Simulation summary

1. tetragonal Ag₈Al in I4/mmm: BLYP (remark: doubtful: it includes the strain energy of another functional's geometry) formation energy from the elements 0.03 eV/atom
2. CuCrTe2 in R-3m: r2SCAN bulk modulus B 50 GPa